crystal, case, functional, remark, change in mean electron barrier of both interfaces on polarization reversal (Pup − P_down) [eV]
short-circuited W(110)/Pca2_1-Hf0.5Zr0.5O2(001)/W(110) heterostructure, "8 cation planes thick, ordered alloy, bcc W strained to fit the film, abrupt single-domain model, polarization counted from cubic fluorite, with Mo in place of all the outermost cations and 1 O added for each outermost cation at its top interface", r2SCAN+rVV10, not checked against measurements; sensitive to spin, -0.23